First-principles data

r²SCAN+rVV10+SOC run on Ca4N2BrI (R-3m), (11-20) surface, 5.6 Å film finished: computed band gap E_g = 0.92 eV
HSE06+D3(BJ) run on Hf2Ta2Te3SSe4 (Cm, No. 8) finished: computed band gap E_g = 0.00 eV
HSE06 run on Ti5Te4 (I4/m) finished: computed band gap E_g = 0.00 eV
HSE06 run on Rb2NaIrBr6 (P-3m1, No. 164), (11-20) face, 11.0 Å thick film finished: computed band gap E_g = 2.99 eV
GW (G₀W₀@r²SCAN) run on Cs2K2TeSe (Imma) finished: computed band gap E_g = 3.59 eV
r2SCAN run on Cu2B2S2TeSe (C2, No. 5) finished: computed band gap E_g = 1.55 eV
HSE06 run on In6TeSe2S12 (I4/m) finished: computed band gap E_g = 2.38 eV
optPBE-vdW run on HfRh2Al5 (I4/mmm, No. 139) finished: computed band gap E_g = 0.00 eV
HSE12s run on Sr2AgO2Br (R-3m), (11-20) surface, 4.0 Å film finished: computed band gap E_g = 3.26 eV
HSEsol+SOC run on HfW3C4 (C2/m), (010) surface, 4.7 Å film finished: computed band gap E_g = 0.00 eV
HSE12 run on CrIr2 (Cmcm, No. 63), (001) face, 10.6 Å thick film finished: computed band gap E_g = 0.00 eV
HSE06 run on Ni2ZrGe2 (I4/mmm), (100) surface, 7.6 Å film finished: computed band gap E_g = 0.00 eV
HSEsol run on InTaO4 (C2/m, No. 12), (001) face, 19.9 Å thick film finished: computed band gap E_g = 3.95 eV
HISS run on CsTl2NbTe4 (I-42m, No. 121), (100) face, 20.5 Å thick film finished: computed band gap E_g = 2.03 eV
PBEsol run on Ga5N2P3 (Imm2, No. 44) finished: computed band gap E_g = 0.00 eV
HSE06 run on Hf4NiPtSi6 (Fmm2, No. 42) finished: computed band gap E_g = 0.00 eV
HSE06 run on Au3Ag2Zn2 (C2/m, No. 12), (001) face, 6.3 Å thick film finished: computed band gap E_g = 0.00 eV
HSE06 run on Fr3OI (P6_3/mmc, No. 194), (10-10) face, 21.1 Å thick film finished: computed band gap E_g = 2.37 eV
HSE06 run on HfNb2Ir9 (P-3m1, No. 164) finished: computed band gap E_g = 0.00 eV
HISS run on Mg4Ag3 (I4/mmm, No. 139), (100) face, 5.0 Å thick film finished: computed band gap E_g = 0.00 eV
PBEsol run on Ti8In2N4SeS (Imm2) finished: computed band gap E_g = 0.00 eV
PBEsol run on Co5Ge3 (P6_3/mcm, No. 193), (10-11) face, 3.7 Å thick film finished: computed band gap E_g = 0.00 eV
r2SCAN run on MoPt3Pd3, (0001)-cut slab, around 9 Å in thickness, indices relative to the ordered structure's axes, outermost Pd exchanged for Cu finished: computed band gap E_g = 0.00 eV
PBEsol run on SrSnS2 (P2_1/m, No. 11), (100) face, 8.4 Å thick film finished: computed band gap E_g = 1.30 eV
PBEsol run on YPt5Ga2 (Fmmm, No. 69) finished: computed band gap E_g = 0.00 eV
HSEsol run on Mn2Ni4Zn3 (C2/m, No. 12) finished: computed band gap E_g = 0.00 eV
HSEsol run on Hf5SSe9 (Cm) finished: computed band gap E_g = 1.10 eV
r2SCAN run on Pb2SO4F2 (C2/c), (001) surface, 4.1 Å film finished: computed band gap E_g = 5.12 eV
v2-sregTM run on CrPdP, (10-10)-cut slab, ≈11 Å thick, Cr → W substitution at the outermost Cr sites finished: computed band gap E_g = 0.00 eV
PBEsol run on Sc6IrAs2 (P-62m, No. 189), (10-10) face, 6.3 Å thick film finished: computed band gap E_g = 0.00 eV
HSE06 run on Ag4Cu (P4/mmm, No. 123), (110) face, 6.1 Å thick film finished: computed band gap E_g = 0.00 eV
HSE06 run on YAgAl (P-6m2, No. 187), (11-20) face, 11.4 Å thick film finished: computed band gap E_g = 0.00 eV